Relaxed structures from a DFT study of interstitial H near the interface of nitrided SiO2 on 4H-SiC(11-20)

They can include metastable forms and reference structures, such as a clean host or a free molecule. Learned potentials proposed many of the starting structures, and made any amorphous part.

A periodic cell (C68H5N12O60Si107, charge -1), relaxed in r2SCAN:
252
Lattice="10.6618 0 0 0 10.0772 0 0.2082 1.0451 27.3764" pbc="T T T"
Si 2.631 0.177 0.593
C 2.721 2.138 0.559
Si 0.946 2.887 0.631
Si 8.013 0.409 0.725
Si 9.946 5.393 0.674
Si 6.198 7.821 0.707
C 6.301 9.695 0.702
Si 6.262 2.86 0.777
N 0.873 4.651 0.85
Si 4.586 5.292 0.771
Si 0.932 7.85 0.767
N 7.847 2.16 0.912
N 6.209 4.612 0.896
N 4.624 7.043 0.908
N 10.008 7.144 0.9
N 1.002 9.613 0.852
C 0.04 2.135 2.131
C 8.934 4.675 2.123
C 3.617 9.666 2.126
Si 0.074 0.246 2.169
Si 5.374 0.27 2.198
C 5.346 2.153 2.243
Si 3.581 2.751 2.197
Si 8.91 2.785 2.174
C 3.582 4.649 2.216
Si 1.818 5.28 2.198
Si 7.164 5.291 2.194
C 1.874 7.161 2.217
C 7.204 7.178 2.152
Si 3.646 7.76 2.205
Si 8.979 7.806 2.179
C 8.961 9.708 2.157
Si 2.721 0.225 3.709
Si 8.071 0.255 3.734
C 2.695 2.125 3.725
C 8.065 2.158 3.75
Si 0.919 2.759 3.719
C 0.936 4.652 3.745
Si 9.823 5.29 3.723
C 9.832 7.191 3.748
Si 6.3 7.805 3.731
C 0.94 9.694 3.738
C 6.288 9.698 3.728
Si 6.272 2.773 3.761
C 6.286 4.667 3.757
Si 4.495 5.281 3.758
C 4.519 7.182 3.764
Si 0.96 7.801 3.751
Si 0.065 0.246 5.281
Si 5.399 0.245 5.274
C 0.054 2.14 5.273
C 5.385 2.141 5.288
Si 3.603 2.757 5.274
Si 8.942 2.768 5.288
C 3.608 4.647 5.287
C 8.943 4.658 5.271
Si 1.83 5.279 5.282
Si 7.168 5.289 5.289
C 1.846 7.177 5.284
C 7.179 7.184 5.274
Si 3.625 7.803 5.289
Si 8.954 7.807 5.285
C 3.618 9.692 5.263
C 8.949 9.696 5.276
C 2.723 2.139 6.818
C 8.054 2.144 6.827
Si 0.946 2.763 6.815
Si 6.276 2.767 6.825
C 0.948 4.652 6.819
C 6.281 4.656 6.825
Si 4.503 5.283 6.824
Si 9.836 5.286 6.816
C 4.511 7.179 6.825
C 9.843 7.181 6.818
Si 0.958 7.803 6.82
Si 6.287 7.805 6.815
C 0.955 9.692 6.821
C 6.284 9.694 6.813
Si 2.73 10.322 6.815
Si 8.062 10.326 6.82
C 1.849 7.178 8.348
C 7.18 7.181 8.346
C 5.39 2.143 8.356
C 10.723 2.139 8.353
Si 3.614 2.764 8.365
Si 8.945 2.764 8.368
C 3.616 4.654 8.358
C 8.948 4.653 8.355
Si 1.839 5.283 8.357
Si 7.173 5.287 8.362
Si 3.625 7.804 8.365
Si 8.957 7.803 8.356
C 3.621 9.694 8.356
C 8.954 9.693 8.356
Si 0.07 10.322 8.368
Si 5.399 10.325 8.356
C 2.725 2.14 9.909
C 8.055 2.141 9.907
Si 0.944 2.759 9.9
Si 6.278 2.767 9.897
C 0.95 4.649 9.89
C 6.284 4.657 9.896
Si 4.51 5.286 9.897
Si 9.834 5.28 9.9
C 4.523 7.183 9.9
C 9.851 7.176 9.884
Si 0.969 7.8 9.889
Si 6.3 7.806 9.89
C 0.962 9.689 9.91
C 6.292 9.694 9.886
Si 2.74 10.321 9.911
Si 8.07 10.324 9.903
C 10.719 2.135 11.43
C 5.397 2.151 11.426
C 8.936 4.646 11.441
C 3.632 4.662 11.429
Si 1.846 5.273 11.426
Si 7.163 5.29 11.443
C 1.866 7.179 11.405
C 7.191 7.188 11.416
Si 8.979 7.805 11.426
C 8.958 9.697 11.438
Si 5.419 10.327 11.432
Si 3.608 2.769 11.457
Si 8.933 2.751 11.464
Si 3.648 7.803 11.452
C 3.634 9.7 11.452
Si 10.738 10.314 11.465
C 9.903 7.178 12.949
C 2.686 2.15 13.029
C 8.035 2.129 13.037
Si 0.91 2.731 13.002
Si 6.264 2.769 12.993
C 0.944 4.633 12.967
C 6.279 4.662 13.015
Si 4.496 5.293 12.998
Si 9.854 5.29 12.959
C 4.569 7.177 13.014
Si 1.012 7.795 12.966
Si 6.337 7.802 12.987
C 0.978 9.683 13.042
C 6.317 9.697 12.974
Si 2.735 10.341 13.007
Si 8.094 10.302 13.021
N 2.031 7.11 14.226
N 10.591 2.016 14.299
N 5.245 2.138 14.271
N 3.504 4.625 14.3
N 7.344 7.137 14.276
N 9.051 9.586 14.343
Si 1.897 5.375 14.407
Si 8.958 7.825 14.444
Si 5.392 10.447 14.436
Si 9.01 2.768 14.537
Si 3.659 2.87 14.473
C 9.008 4.67 14.54
Si 7.246 5.377 14.481
Si 3.606 7.829 14.489
C 3.675 9.693 14.486
Si 10.649 10.338 14.532
H 3.151 10.039 15.387
O 6.386 10.084 15.64
O 0.931 5.151 15.717
O 9.678 7.104 15.725
H 8.435 2.266 15.801
O 6.438 4.91 15.8
Si 9.991 5.498 15.917
O 4.192 7.318 15.906
O 3.118 2.513 15.976
O 0.632 9.925 15.969
O 4.097 4.666 17.098
Si 5.689 5.019 17.222
Si 6.462 10 17.26
Si 3.257 3.315 17.405
O 9.52 5.035 17.384
Si 4.65 7.59 17.442
O 5.164 9.093 17.645
Si 0.559 9.884 17.621
O 7.829 9.406 17.74
O 6.255 1.435 17.752
O 5.824 6.526 17.758
O 1.79 3.526 18.021
O 0.342 1.341 18.107
O 10.082 8.936 18.168
O 2.001 9.436 18.239
O 6.33 3.974 18.256
O 3.418 7.302 18.45
O 4.102 2.528 18.537
Si 5.716 2.556 18.744
Si 0.851 2.591 18.968
Si 9.803 4.965 18.979
Si 8.747 9.341 19.206
O 0.402 5.928 19.335
Si 2.719 8.471 19.323
O 10.212 3.454 19.385
O 7.88 8.024 19.808
O 7.979 10.75 19.791
O 8.537 5.449 19.865
O 3.916 9.248 20.084
O 1.727 2.162 20.261
O 6.087 2.379 20.293
H 9.748 9.489 20.319
O 1.73 7.852 20.454
Si 0.632 6.708 20.737
Si 8.375 6.836 20.735
Si 7.077 1.257 20.945
O 9.861 7.208 21.295
Si 4.508 9.759 21.488
O 6.066 10.184 21.535
Si 2.274 1.824 21.723
O 3.636 0.991 21.831
O 1.082 5.669 21.918
O 7.398 6.583 22.009
O 7.975 1.986 22.108
O 1.097 0.991 22.479
O 2.614 3.146 22.615
O 9.64 4.135 22.637
O 4.259 8.569 22.566
Si 8.292 3.274 23.026
O 6.957 4.203 22.995
Si 10.831 5.144 23.152
Si 6.815 5.789 23.292
O 5.283 6.298 23.598
Si 4.927 7.878 23.851
O 10.204 6.36 23.994
O 6.382 8.53 24.061
Si 1.009 10.83 24.068
Si 2.294 3.37 24.181
O 1.159 4.496 24.255
O 1.916 9.577 24.507
O 10.136 10.685 24.483
O 8.597 2.776 24.554
O 7.688 5.994 24.66
O 1.657 2.031 24.831
O 7.552 10.522 25.036
O 3.58 3.747 25.081
Si 9.097 6.659 25.103
O 8.886 8.26 25.05
Si 8.891 1.329 25.192
O 4.015 8.221 25.164
Si 7.428 8.93 25.191
Si 2.848 9.175 25.761
Si 4.035 3.998 26.603
O 9.522 6.13 26.583
O 6.91 8.396 26.625
O 3.389 10.493 26.615
O 9.166 1.333 26.784
O 5.589 3.481 26.826
H 0.407 3.62 26.777
O 4.109 5.625 26.842
O 1.88 8.378 26.791
H 5.973 11.085 27.186

A periodic cell (C68H5N12O60Si107, charge +1), relaxed in r2SCAN:
252
Lattice="10.6618 0 0 0 10.0772 0 0.2082 1.0451 27.3764" pbc="T T T"
Si 2.635 0.182 0.6
C 2.725 2.14 0.557
Si 0.951 2.889 0.636
Si 8.015 0.406 0.727
Si 9.968 5.397 0.667
Si 6.203 7.824 0.708
C 6.304 9.696 0.691
Si 6.27 2.861 0.774
N 0.886 4.653 0.84
Si 4.591 5.296 0.771
Si 0.933 7.854 0.77
N 1.005 9.616 0.841
N 7.857 2.158 0.891
N 6.216 4.615 0.881
N 4.627 7.05 0.888
N 10.006 7.146 0.881
C 0.043 2.137 2.125
C 8.937 4.677 2.097
C 7.206 7.18 2.144
C 3.62 9.669 2.119
C 8.964 9.709 2.15
Si 0.076 0.249 2.167
Si 5.377 0.272 2.194
C 5.351 2.155 2.233
Si 3.587 2.755 2.2
Si 8.914 2.785 2.165
C 3.587 4.652 2.211
Si 1.824 5.283 2.198
Si 7.167 5.293 2.188
C 1.876 7.164 2.21
Si 3.648 7.763 2.2
Si 8.98 7.807 2.175
Si 2.721 0.229 3.707
Si 8.07 0.258 3.73
C 2.696 2.128 3.719
C 8.066 2.162 3.738
Si 0.921 2.762 3.718
C 0.937 4.655 3.738
C 6.288 4.67 3.748
Si 9.825 5.293 3.714
C 9.832 7.194 3.739
Si 0.959 7.804 3.749
Si 6.299 7.809 3.728
C 0.94 9.697 3.732
C 6.287 9.701 3.72
Si 6.274 2.777 3.756
Si 4.498 5.285 3.756
C 4.518 7.186 3.756
Si 5.395 0.25 5.267
Si 0.061 0.25 5.277
C 0.052 2.144 5.268
C 5.383 2.145 5.28
Si 3.602 2.762 5.27
Si 8.941 2.772 5.281
C 3.606 4.652 5.282
C 8.941 4.662 5.261
Si 1.828 5.284 5.279
Si 7.166 5.294 5.282
C 1.842 7.181 5.28
C 7.176 7.188 5.268
Si 3.621 7.807 5.284
Si 8.95 7.811 5.279
C 3.615 9.696 5.257
C 8.946 9.699 5.27
C 2.718 2.144 6.814
C 8.05 2.149 6.819
Si 0.942 2.768 6.811
Si 6.272 2.772 6.817
C 0.942 4.656 6.816
C 6.275 4.661 6.819
Si 4.497 5.288 6.82
Si 9.831 5.291 6.808
C 4.504 7.184 6.822
C 9.836 7.185 6.814
Si 0.951 7.808 6.816
Si 6.28 7.81 6.808
C 0.948 9.696 6.82
C 6.278 9.699 6.806
Si 2.723 10.328 6.809
Si 8.056 10.331 6.812
C 5.382 2.148 8.349
C 8.939 4.658 8.349
C 1.839 7.184 8.349
C 7.171 7.186 8.342
Si 8.947 7.809 8.349
Si 5.388 10.332 8.343
C 10.715 2.144 8.352
Si 3.606 2.77 8.358
Si 8.938 2.769 8.36
C 3.607 4.659 8.356
Si 1.831 5.289 8.353
Si 7.165 5.293 8.353
Si 3.615 7.81 8.359
C 3.611 9.7 8.353
C 8.945 9.698 8.352
Si 10.721 10.328 8.364
C 2.713 2.146 9.907
C 8.044 2.147 9.903
Si 0.933 2.765 9.896
Si 6.267 2.775 9.884
C 0.939 4.654 9.891
C 6.273 4.663 9.892
Si 4.499 5.293 9.891
Si 9.824 5.286 9.89
C 4.51 7.189 9.9
C 9.839 7.182 9.884
Si 0.956 7.806 9.885
Si 6.287 7.812 9.878
C 0.948 9.695 9.916
C 6.279 9.7 9.876
Si 2.724 10.328 9.901
Si 8.057 10.33 9.892
C 10.705 2.14 11.435
C 5.383 2.16 11.419
Si 3.594 2.777 11.448
C 3.619 4.669 11.431
C 8.923 4.652 11.439
Si 1.833 5.279 11.421
Si 7.15 5.298 11.429
C 1.849 7.186 11.412
C 7.177 7.194 11.412
Si 3.63 7.811 11.443
Si 8.965 7.811 11.418
C 8.941 9.703 11.437
Si 5.399 10.335 11.406
Si 8.92 2.758 11.453
C 3.612 9.707 11.451
Si 10.718 10.32 11.466
Si 9.844 5.295 12.946
C 8.018 2.138 13.036
C 2.666 2.155 13.034
Si 0.891 2.734 13.001
Si 6.25 2.782 12.975
C 0.93 4.637 12.973
C 6.264 4.673 13.013
Si 4.479 5.302 12.991
C 4.552 7.184 13.016
C 9.888 7.182 12.954
Si 0.996 7.799 12.967
Si 6.318 7.81 12.968
C 6.293 9.705 12.95
Si 2.706 10.348 12.997
Si 8.07 10.31 13.002
C 0.952 9.688 13.073
N 2.01 7.117 14.242
N 10.575 2.019 14.321
N 5.224 2.155 14.259
N 3.491 4.638 14.313
N 7.322 7.153 14.273
N 9.009 9.593 14.349
Si 1.879 5.381 14.405
Si 8.935 7.83 14.428
Si 5.344 10.468 14.364
Si 8.989 2.775 14.527
Si 3.64 2.885 14.458
C 8.994 4.679 14.537
Si 7.239 5.395 14.453
Si 3.586 7.833 14.475
C 3.648 9.698 14.479
Si 10.598 10.345 14.547
H 3.136 10.058 15.382
O 6.333 10.121 15.59
O 0.913 5.165 15.733
H 8.413 2.285 15.801
O 6.471 4.954 15.812
O 9.636 7.122 15.75
Si 9.972 5.512 15.892
O 4.17 7.337 15.92
O 3.133 2.538 15.994
O 0.442 9.922 16.079
O 4.158 4.701 17.132
Si 5.741 5.064 17.224
Si 6.383 10.022 17.164
Si 3.34 3.337 17.399
O 9.519 5.065 17.401
Si 4.632 7.605 17.434
O 7.76 9.321 17.596
O 5.131 9.128 17.656
Si 0.538 10.011 17.698
O 6.433 1.41 17.797
O 5.833 6.575 17.791
O 0.392 1.479 18.13
O 1.917 3.613 18.1
O 6.41 4.012 18.253
O 1.953 9.469 18.273
O 4.223 2.507 18.492
O 3.423 7.357 18.492
O 10.094 9.183 18.578
Si 5.828 2.575 18.707
Si 0.969 2.682 19.017
Si 9.845 5.017 18.963
Si 8.541 9.319 18.99
O 0.33 6.135 19.314
Si 2.751 8.553 19.335
O 10.357 3.58 19.47
O 7.983 8.028 19.809
O 8.601 5.461 19.933
O 8.254 10.593 19.951
O 3.912 9.367 20.089
O 6.293 2.344 20.227
O 1.825 2.165 20.284
O 1.775 7.931 20.509
Si 0.737 6.752 20.725
Si 8.33 6.813 20.752
Si 7.186 1.215 20.96
O 9.887 7.356 21.387
Si 4.546 9.806 21.504
O 6.136 10.151 21.46
Si 2.342 1.85 21.767
O 3.747 1.072 21.895
O 1.038 5.682 21.885
O 8.046 1.958 22.119
O 7.444 6.631 22.056
H 9.905 7.305 22.393
O 1.168 0.975 22.473
O 4.296 8.583 22.533
O 2.589 3.2 22.638
O 9.678 4.098 22.633
O 6.996 4.218 22.929
Si 8.311 3.262 23.043
Si 0.179 5.107 23.159
Si 6.808 5.777 23.325
O 5.285 6.303 23.568
O 10.133 6.419 23.825
Si 4.926 7.89 23.85
O 6.388 8.522 24.049
Si 1.013 10.852 24.075
Si 2.299 3.406 24.221
O 1.18 4.577 24.281
O 10.119 10.719 24.416
O 1.907 9.598 24.516
O 8.586 2.796 24.569
O 7.708 5.965 24.663
O 1.613 2.078 24.825
O 8.878 8.268 24.967
O 7.552 10.534 24.985
O 3.593 3.761 25.086
Si 9.102 6.679 25.09
O 3.998 8.233 25.133
Si 8.89 1.335 25.195
Si 7.423 8.949 25.188
Si 2.845 9.189 25.776
O 9.621 6.146 26.51
Si 4.046 4.004 26.625
O 6.943 8.403 26.617
O 3.39 10.509 26.601
O 9.168 1.307 26.772
O 5.6 3.485 26.814
H 0.416 3.625 26.776
O 4.116 5.633 26.832
O 1.877 8.378 26.782
H 5.97 11.092 27.18

A periodic cell (C68H5N12O60Si107, charge -1), relaxed in r2SCAN:
252
Lattice="10.6618 0 0 0 10.0772 0 0.2082 1.0451 27.3764" pbc="T T T"
Si 2.63 0.189 0.594
C 2.717 2.147 0.562
Si 0.941 2.898 0.631
Si 8.012 0.424 0.709
Si 9.942 5.411 0.676
Si 6.187 7.837 0.692
C 6.296 9.711 0.702
Si 6.26 2.87 0.782
Si 4.579 5.301 0.769
Si 0.936 7.86 0.769
N 7.843 2.174 0.918
N 6.203 4.622 0.898
N 0.866 4.661 0.853
N 4.617 7.051 0.91
N 10.012 7.159 0.906
N 1.002 9.622 0.854
C 0.036 2.144 2.133
C 8.929 4.685 2.124
C 7.199 7.188 2.142
C 3.614 9.673 2.129
C 8.956 9.719 2.149
Si 0.069 0.255 2.167
Si 5.371 0.279 2.197
C 5.34 2.162 2.248
Si 3.575 2.759 2.199
Si 8.906 2.795 2.175
C 3.576 4.656 2.218
Si 1.812 5.288 2.2
Si 7.159 5.301 2.192
C 1.87 7.168 2.224
Si 3.641 7.766 2.207
Si 8.975 7.818 2.176
Si 2.715 0.23 3.709
Si 8.066 0.261 3.728
C 2.689 2.13 3.728
Si 0.913 2.764 3.721
C 0.929 4.657 3.749
Si 9.816 5.296 3.724
C 9.824 7.197 3.749
Si 6.295 7.81 3.726
C 0.934 9.699 3.74
C 6.282 9.703 3.727
C 8.059 2.164 3.752
Si 6.266 2.779 3.762
C 6.28 4.673 3.758
Si 4.489 5.286 3.759
C 4.513 7.187 3.767
Si 0.953 7.806 3.754
Si 0.057 0.248 5.281
Si 5.392 0.247 5.271
C 0.047 2.142 5.276
C 5.378 2.143 5.29
Si 3.596 2.759 5.276
Si 8.935 2.77 5.29
C 3.601 4.649 5.291
C 8.935 4.66 5.275
Si 1.822 5.281 5.285
Si 7.16 5.292 5.29
C 1.838 7.179 5.288
C 7.171 7.186 5.274
Si 3.617 7.805 5.291
Si 8.946 7.809 5.285
C 3.611 9.694 5.265
C 8.941 9.698 5.275
C 2.714 2.138 6.823
C 8.046 2.143 6.829
Si 0.938 2.762 6.819
Si 6.267 2.766 6.826
C 0.939 4.651 6.825
C 6.272 4.655 6.829
Si 4.494 5.281 6.829
Si 9.827 5.285 6.819
C 4.501 7.178 6.83
C 9.833 7.18 6.821
Si 0.949 7.801 6.823
Si 6.278 7.804 6.814
C 0.945 9.69 6.825
C 6.275 9.692 6.811
Si 2.721 10.321 6.816
Si 8.053 10.325 6.817
C 7.17 7.176 8.348
C 5.38 2.139 8.356
C 10.713 2.135 8.359
Si 3.603 2.76 8.37
Si 8.936 2.759 8.37
C 3.606 4.649 8.366
C 8.938 4.648 8.36
Si 1.829 5.279 8.363
Si 7.163 5.283 8.365
C 1.839 7.174 8.355
Si 3.615 7.799 8.369
Si 8.946 7.799 8.358
C 3.609 9.69 8.359
C 8.943 9.688 8.355
Si 5.387 10.321 8.35
Si 10.72 10.318 8.37
C 2.713 2.133 9.918
C 8.044 2.134 9.91
Si 0.933 2.751 9.906
Si 6.266 2.76 9.895
C 0.94 4.641 9.899
C 6.274 4.649 9.903
Si 4.499 5.278 9.905
Si 9.824 5.272 9.905
C 4.51 7.175 9.907
C 9.84 7.168 9.889
Si 0.957 7.791 9.895
Si 6.287 7.797 9.89
C 0.948 9.681 9.916
C 6.278 9.686 9.877
Si 2.724 10.313 9.912
Si 8.056 10.316 9.899
C 5.384 2.141 11.423
C 10.709 2.124 11.439
C 3.621 4.65 11.442
C 8.927 4.635 11.449
Si 1.836 5.261 11.436
Si 7.152 5.279 11.449
C 1.852 7.168 11.416
C 7.18 7.175 11.418
Si 8.967 7.794 11.429
C 8.941 9.686 11.435
Si 5.4 10.316 11.414
Si 8.923 2.74 11.466
Si 3.595 2.757 11.469
Si 3.633 7.792 11.458
C 3.612 9.689 11.455
Si 10.72 10.302 11.47
C 6.292 9.679 12.944
C 8.022 2.117 13.037
Si 0.897 2.714 13.014
Si 6.254 2.758 12.985
C 0.936 4.618 12.979
C 6.268 4.649 13.029
Si 4.482 5.275 13.014
Si 9.848 5.275 12.967
C 4.554 7.159 13.022
C 9.89 7.162 12.958
Si 1 7.778 12.978
Si 6.321 7.783 12.984
Si 2.707 10.325 13.011
Si 8.066 10.289 13.008
C 2.673 2.135 13.054
C 0.952 9.667 13.058
N 2.02 7.091 14.242
N 10.574 1.995 14.312
N 5.234 2.12 14.252
N 3.495 4.606 14.328
N 7.324 7.118 14.281
N 9.01 9.568 14.332
Si 1.887 5.355 14.425
Si 8.935 7.806 14.444
Si 5.347 10.434 14.375
Si 8.994 2.755 14.541
Si 3.658 2.851 14.505
C 9.007 4.657 14.548
Si 7.244 5.356 14.493
Si 3.599 7.803 14.503
C 3.647 9.669 14.483
Si 10.6 10.318 14.536
H 3.146 10.028 15.392
O 6.338 10.047 15.564
O 0.92 5.137 15.735
O 9.654 7.097 15.741
H 8.413 2.253 15.803
O 6.506 4.865 15.841
Si 9.982 5.487 15.932
O 4.203 7.285 15.916
O 3.211 2.459 16.032
O 0.475 9.871 16.014
O 4.219 4.59 17.157
Si 6.435 9.965 17.155
Si 5.802 4.945 17.293
O 9.538 5.052 17.419
Si 3.424 3.221 17.486
Si 4.688 7.526 17.45
O 7.832 9.263 17.473
O 5.199 9.043 17.64
O 6.425 1.374 17.71
Si 0.57 9.909 17.65
O 5.879 6.482 17.778
O 0.436 1.371 18.09
O 1.96 3.493 18.091
O 2.008 9.349 18.116
O 6.469 3.905 18.316
O 3.472 7.273 18.483
O 10.138 9.027 18.45
O 4.305 2.434 18.593
Si 5.945 2.435 18.832
Si 8.585 9.236 18.909
Si 0.958 2.594 18.994
Si 9.867 4.965 19.008
Si 2.737 8.479 19.278
O 10.322 3.466 19.387
O 0.448 5.955 19.355
O 7.941 7.964 19.679
O 8.361 10.575 19.739
O 8.618 5.442 19.924
O 3.844 9.355 20.019
O 1.798 2.102 20.275
O 6.468 2.111 20.274
O 1.73 7.929 20.414
Si 0.66 6.782 20.736
Si 8.425 6.856 20.73
Si 7.484 0.928 21.12
O 9.89 7.362 21.227
O 6.083 10.032 21.299
Si 4.533 9.774 21.418
Si 2.338 1.813 21.754
O 3.723 1.024 21.872
O 8.251 2.225 21.931
O 1.125 5.819 21.958
O 7.424 6.676 21.978
H 8.189 10.055 22.054
O 1.148 0.977 22.481
O 4.232 8.578 22.499
O 2.608 3.17 22.616
O 9.706 4.333 22.712
Si 8.379 3.39 22.981
O 7.011 4.288 22.969
Si 0.247 5.298 23.22
Si 6.85 5.861 23.267
O 5.316 6.357 23.57
Si 4.919 7.933 23.798
O 6.359 8.615 24.029
O 10.304 6.529 24.06
Si 0.984 10.872 24.071
Si 2.304 3.412 24.183
O 1.26 4.624 24.281
O 8.608 2.851 24.524
O 1.874 9.624 24.548
O 10.105 10.738 24.452
O 7.744 6.091 24.615
O 1.6 2.101 24.819
O 7.511 10.608 25.038
O 3.609 3.72 25.083
Si 9.124 6.77 25.111
O 3.998 8.26 25.117
O 8.871 8.363 25.079
Si 8.867 1.4 25.159
Si 7.397 9.012 25.168
Si 2.843 9.198 25.757
Si 4.041 3.999 26.605
O 9.508 6.185 26.585
O 6.862 8.443 26.591
O 3.391 10.514 26.616
O 9.154 1.378 26.759
O 5.592 3.485 26.836
H 0.398 3.634 26.779
O 4.105 5.628 26.841
O 1.901 8.385 26.804
H 5.967 11.102 27.187
